Mg2GaSbN4 [Pmn21] was studied in Kwant, on bands from HSE06 with spin-orbit coupling, where its peak forward tunneling current density equals -4 log₁₀ of A/cm², its zero-bias tunneling resistance equals 2.1 log₁₀ of Ω cm² and its reverse tunneling current at V_R = 0.3 V equals -0.75 log₁₀ of A/cm².
Within Kwant, on bands from HSE06 with spin-orbit coupling, the rubidium copper telluride Rb3CuTe2 [R-3c] (remark: or less) is found to have a peak forward tunneling current density of -6 log₁₀ of A/cm².
the copper cadmium gallium sulfide CuCdGaS3 [Cm] was studied in Kwant, on bands from HSE06 with spin-orbit coupling, where its peak forward tunneling current density equals 0.9 log₁₀ of A/cm², its zero-bias tunneling resistance equals -2.7 log₁₀ of Ω cm² and its reverse tunneling current at V_R = 0.3 V equals 3.45 log₁₀ of A/cm².
Within Kwant, on bands from HSE06 with spin-orbit coupling, layered hexagonal MgMoN2 (remark: or less, for an indirect gap, without phonons) is found to have a peak forward tunneling current density of -6 log₁₀ of A/cm² and a reverse tunneling current at V_R = 0.3 V of -6 log₁₀ of A/cm².
the copper zinc indium selenide CuZn2InSe4 [I-42m] was studied in Kwant, on bands from HSE06 with spin-orbit coupling, where its peak forward tunneling current density equals 4.03 log₁₀ of A/cm², its zero-bias tunneling resistance equals -5.4 log₁₀ of Ω cm² and its reverse tunneling current at V_R = 0.3 V equals 5.4 log₁₀ of A/cm².
Within Kwant, on bands from HSE06 with spin-orbit coupling, the strontium selenide SrSe3 [Aea2] is found to have a peak forward tunneling current density of 1.78 log₁₀ of A/cm², a zero-bias tunneling resistance of -3.4 log₁₀ of Ω cm² and a reverse tunneling current at V_R = 0.3 V of 4 log₁₀ of A/cm².
Within Kwant, on bands from HSE06 with spin-orbit coupling, the magnesium tantalum nitride Mg2TaN3 [Cmc21] (remark: or less, for an indirect gap, without phonons) is found to have a peak forward tunneling current density of -6 log₁₀ of A/cm² and a reverse tunneling current at V_R = 0.3 V of -6 log₁₀ of A/cm².
Within Kwant, on bands from HSE06 with spin-orbit coupling, chalcopyrite ZnGeP2 [I-42d] (donors: 5, acceptors: 5, bias: 0.7) (remark: or less, for an indirect gap, without phonons) is found to have a peak forward tunneling current density of -6 log₁₀ of A/cm².
Within Kwant, on bands from HSE06 with spin-orbit coupling, CuInGeSe4 [I-4] is found to have a peak forward tunneling current density of 2.86 log₁₀ of A/cm², a zero-bias tunneling resistance of -4.3 log₁₀ of Ω cm² and a reverse tunneling current at V_R = 0.3 V of 4.5 log₁₀ of A/cm².
the actinium nitride AcN [P63mc] was studied in Kwant, on bands from HSE06 with spin-orbit coupling (remark: or less, for an indirect gap, without phonons), where its peak forward tunneling current density equals -6 log₁₀ of A/cm² and its reverse tunneling current at V_R = 0.3 V equals -6 log₁₀ of A/cm².